When a neutral Va_Sr center (site 1 of 3) in ordered Ba0.5Sr2.5Mg2 in P4/mmm (calculated in a cell of 40 atoms) is calculated with DFT-r2SCAN, the DOS within ~0.4 eV of EF is 1.034 states/eV per atom.
When a neutral Va_V center (site 1 of 2) in V2Ta4C3 in P3m1 (calculated in a cell of 36 atoms) is calculated with r2SCAN+SOC, the DOS within ~0.4 eV of EF is 0.408 states/eV per atom.
We ran rev-vdW-DF2 on a Cd_Zn center (site 2 of 3) in Sn3Zn4AuSr2 in C222 (1 out of 12) and found that its DOS within ~0.4 eV of EF is 0.329 states/eV per atom.
When AuRhSr2C in P4/mmm is calculated with DFT-HSE06, the DOS within ~0.4 eV of EF is 0.276 states/eV per atom, the shear modulus (VRH average) is 33.63 GPa, the Hill-averaged Young's modulus is 86.28 GPa, the stiffness matrix element C11 is 109.5 GPa, the stiffness matrix element C12 is 23.50 GPa and the stiffness matrix element C13 is 19.11 GPa.
When MoInO4 in I41md is calculated with BEEF-vdW, the DOS within ~0.4 eV of EF is 0.344 states/eV per atom, the near-EF spin polarization is 66.41 % and the maximum atom-resolved spin moment is 0.876 μB.
When a neutral Li_i center in UYO4 in I41/amd (calculated in a cell of 24 atoms) is calculated with DFT-r2SCAN (remark: doubtful), the DOS within ~0.4 eV of EF is 0.284 states/eV per atom and the near-EF spin polarization is 99.57 %.
When a neutral In vacancy in Au3In4 in I-43d (28-atom cell) is calculated with DFT-PBEsol (remark: doubtful), the DOS within ~0.4 eV of EF is 0.317 states/eV per atom.
When a neutral Va_La center in SnLa2CaN in P4/mmm (calculated in a cell of 30 atoms) is calculated with r2SCAN+rVV10+SOC, the DOS within ~0.4 eV of EF is 0.335 states/eV per atom.